Simulation summary

According to HSE06, C replacing O next to P replacing Si in α-quartz silicon dioxide (net charge +1, spin quantum number 1, approx. C1 local symmetry) (remark: such values missed their lab check; not corrected for spin contamination) has a zero-field splitting D (spin-spin part only) of 24095 MHz and a size of the zero-field splitting E (spin-spin part only) of 264 MHz.